Calculated properties

At the HSE06 level, monoclinic CoFeNi10Pd4 [C2/m, monoclinic] (-0.5% uniaxial strain along [010]) shows a magnetic moment of 0.9 μB per atom.